First-principles data

compound	case	theory	remark	result
Si(100)(2×1) with two Cl atoms per dimer (one on each Si)	etch step (*Si)2(*SiCl)Si• + SF6(g) → (*Si)2(*SiCl)SiF + SF5(g) (the dangling bond taking F from SF6), 1.18 nm² cell	r2SCAN+rVV10	-	change in zero-point energy from the adsorbed reactant to the transition state -0.07 eV; transition-state ZPVE relative to that of the separated reactants -0.07 eV; ZPE correction to the reactant adsorption energy 0 eV; zero-point correction ΔE_ZPE to the energy of reaction from isolated reactants to isolated products -0.08 eV
a-SiO₂ with 4.1 OH/nm²	reaction O-H* + AlCl3 → O-AlCl2* + HCl (first ligand exchange), 1.45 nm² cell	r2SCAN+rVV10	one patch of a glass that a learned potential made	difference in zero-point energy between the transition state and the adsorbed state -0.14 eV; change in the transition-state energy on including ZPE, versus separated reactants -0.11 eV; zero-point energy correction to the adsorption energy before reaction 0.02 eV; difference in zero-point energy between the separated products and the separated reactants (products minus reactants) -0.11 eV
Si0.5Ge0.5(100), with OH on each dimer's Si and H on its Ge, on alternate sides of the row	reaction O-H* + SiMe3(NMe2) → O-SiMe3* + HNMe2 (first ligand exchange), 1.22 nm² cell	r2SCAN+rVV10	one random arrangement of the alloy	difference in zero-point energy between the transition state and the adsorbed state 0.05 eV; change in the transition-state energy on including ZPE, versus separated reactants 0.05 eV; zero-point energy correction to the adsorption energy before reaction 0.00 eV; difference in zero-point energy between the separated products and the separated reactants (products minus reactants) 0.07 eV